Calculated properties

Calculations on trigonal CoCu (space group P3m1, trigonal) with r2SCAN yield a theoretical density of 9.15 g/cm3, a ΔE vs. competing phases of 41 meV per atom, a cohesive energy per atom of 4.27 eV per atom and a density of states at the Fermi level of 0.51 per eV per atom.
Calculations on a hexagonal LaNi4Cu(11-21) slab (space group P-6m2, hexagonal) with r2SCAN yield a specific surface energy of 1.72 J m-2.
Calculations on a monoclinic BaReN3(010) slab (space group C2/c, monoclinic) with r2SCAN yield a specific surface energy of 0.52 J m-2.
With HSE06, we obtain for rhombohedral Ga3O3(AsO4) (space group R3m, rhombohedral) a calculated smallest direct band-gap energy Eg,dir of 4.78 eV and a calculated band gap with SOC of 4.70 eV.